DFT results

Q: What does r2SCAN+rVV10 give for C7H7Cl2CuNO [P-1]?
A: The magnetic moment is 0.05 μB per atom.

Task: estimate the DFT (r2SCAN) result for Ca2LaZn2 [Cmcm].
Answer: magnetic moment 0.00 μB per atom

Task: estimate the DFT (r2SCAN) result for AuInZr2 [I4/mmm].
Answer: magnetic moment 0.00 μB per atom

Task: estimate the r2SCAN+U result for Co6O11Sr [P63/mmc].
Answer: magnetic moment 0.00 μB per atom

Q: What does r2SCAN+U give for K4MgNp3O12 [Im-3m]?
A: The magnetic moment is 0.00 μB per atom.

Q: What does DFT (r2SCAN) give for La2Ni3 [Immm]?
A: The magnetic moment is 0.00 μB per atom.

Q: What does DFT (r2SCAN) give for Cu2PuSi2 [I4/mmm]?
A: The magnetic moment is 0.00 μB per atom.

Task: estimate the r2SCAN+U result for KNiGa2(PO4)3·2H2O [C2/c].
Answer: magnetic moment 0.08 μB per atom